[r²SCAN] Mn diffusion along the Σ27 (115)[1-10] symmetric tilt grain boundary in fcc Cu (remark: this method missed its lab check): migration barrier of the pair of substitutional Mn and a vacancy on Cu sites (along [1-10]) = 0.66 eV, migration barrier of the pair of substitutional Mn and a vacancy on Cu sites (along [55-2]) = 0.99 eV, migration barrier of the Mn interstitial or interstitialcy (along [1-10]) = 0.73 eV